Calculated properties

| Compound | Space group | Case | lab value | Functional | Result |
|---|---|---|---|---|---|
| L12 FeNi3 | - | - | FeNi3 (phase not stated): Debye temperature 400 K (calorimetric, approximate value, specific heat) | CHGNet 0.3.0 (machine-learned potential) | polycrystalline P-wave velocity 4.416 km/s; polycrystalline shear wave velocity 2.129 km/s; Debye temperature from elastic wave velocities 321.1 K |
| PtNi5Si3 | Amm2 | +1.2% biaxial strain in the (001) plane | - | PBEsol | crystallographic density Dx 9.041 g cm⁻³; mean distance to the closest neighbouring atom 2.290 Å; out-of-plane strain normal to (001) -1.381 % |